{"compound": "4H-SiC, doped with 10^18.7 cm⁻³ Al, grown at 1700 °C with anion share 1", "method": "VASP (PBEsol with hybrid band edges)", "log10 of the free hole concentration p in cm⁻³": 16.39, "base-10 logarithm of the compensating charge per cubic centimeter": 14.65, "supersaturation (μ − μ_sat) [eV]": -0.650}